Formula  Case  Method  Remark  Solute binding energy relative to a substitutional site in bulk Ru, negative if bound [eV]
Ti at the (21-31) twin boundary in hcp Ru  substituting for Ru 0.2 Å from the boundary plane, one solute atom per 0.93 nm²  r2SCAN meta-GGA  this method missed its lab check  -0.42